{"formula": "ScAg5", "sg": "P-62m", "xc": "WC", "density of electronic states g(E) within roughly 0.2 eV on either side of the Fermi level [states/eV per atom]": 0.533}
{"formula": "TlGe2Sb", "sg": "I-42d", "xc": "SCAN+rVV10", "density of electronic states g(E) within roughly 0.2 eV on either side of the Fermi level [states/eV per atom]": 0.123}
{"formula": "Rh2PdAl3", "sg": "P4/mmm", "xc": "rMS-RPBEl", "density of electronic states g(E) within roughly 0.2 eV on either side of the Fermi level [states/eV per atom]": 0.319}
{"formula": "HfZrCSb", "sg": "P63mc", "xc": "LDA", "density of electronic states g(E) within roughly 0.2 eV on either side of the Fermi level [states/eV per atom]": 0.479}
{"formula": "La2Ga2AlAs5", "sg": "I-4m2", "case": "using the In2Ga2AlAs5 cell parameters", "xc": "LDA", "density of electronic states g(E) within roughly 0.2 eV on either side of the Fermi level [states/eV per atom]": 0.094}
{"formula": "Ta2CTe2", "sg": "R-3m", "case": "using the Ta2CSe2 cell parameters", "xc": "LDA", "density of electronic states g(E) within roughly 0.2 eV on either side of the Fermi level [states/eV per atom]": 0.197}
{"formula": "MoS2", "sg": "P42/mnm", "xc": "LDA", "density of electronic states g(E) within roughly 0.2 eV on either side of the Fermi level [states/eV per atom]": 0.641}
{"formula": "BaNiCu2", "sg": "R3m", "xc": "HSE06", "density of electronic states g(E) within roughly 0.2 eV on either side of the Fermi level [states/eV per atom]": 0.401, "mean Fermi speed [10⁵ m/s]": 6.345, "VRH shear modulus G [GPa]": 20.66, "Young's modulus E in the Hill approximation [GPa]": 54.90, "single-crystal elastic constant C11 [GPa]": 116.2, "single-crystal elastic constant C12 [GPa]": 46.29}
{"formula": "Ni3Pd", "sg": "Pm-3m", "case": "using the Ni3Fe cell parameters", "xc": "r2SCAN", "density of electronic states g(E) within roughly 0.2 eV on either side of the Fermi level [states/eV per atom]": 1.214, "mean Fermi speed [10⁵ m/s]": 3.147, "spin polarization ratio near the Fermi energy [%]": -76.94, "maximum spin magnetic moment on a single atom [Bohr magnetons]": 0.808}
{"formula": "TaCo2B2", "sg": "I4/mmm", "case": "-2.25% (110) biaxial strain, out-of-plane dimension fixed", "xc": "r2SCAN", "density of electronic states g(E) within roughly 0.2 eV on either side of the Fermi level [states/eV per atom]": 0.458, "strain energy per atom [meV/atom]": 25.19, "half-trace of the in-plane stress tensor (compression negative) [GPa]": -20.05}
{"formula": "ZrVS3Se", "sg": "P3m1", "case": "using the ZrSnS3Se cell parameters", "xc": "HSE06", "density of electronic states g(E) within roughly 0.2 eV on either side of the Fermi level [states/eV per atom]": 0.291, "spin polarization ratio near the Fermi energy [%]": 98.84, "maximum spin magnetic moment on a single atom [Bohr magnetons]": 1.772}
{"formula": "Cu2HgGeS2Te2", "sg": "Fmm2", "case": "+0.8% biaxial strain in the (010) plane", "xc": "r²SCAN+SOC", "density of electronic states g(E) within roughly 0.2 eV on either side of the Fermi level [states/eV per atom]": 0.066, "strain energy per atom [meV/atom]": 1.061, "half-trace of the in-plane stress tensor (compression negative) [GPa]": 0.862}
{"formula": "PbGe", "sg": "C2/m", "case": "external pressure of 2 GPa", "xc": "HSE12", "density of electronic states g(E) within roughly 0.2 eV on either side of the Fermi level [states/eV per atom]": 0.059}
{"formula": "YIr", "sg": "P63/mmc", "xc": "LDA", "density of electronic states g(E) within roughly 0.2 eV on either side of the Fermi level [states/eV per atom]": 1.006, "mean Fermi speed [10⁵ m/s]": 3.532}
{"formula": "Ta4CN", "sg": "P-3m1", "xc": "vdW-DF-C09", "density of electronic states g(E) within roughly 0.2 eV on either side of the Fermi level [states/eV per atom]": 0.355}
{"formula": "TaMo2N", "sg": "Cmmm", "xc": "HSE06", "density of electronic states g(E) within roughly 0.2 eV on either side of the Fermi level [states/eV per atom]": 0.465, "mean Fermi speed [10⁵ m/s]": 5.500}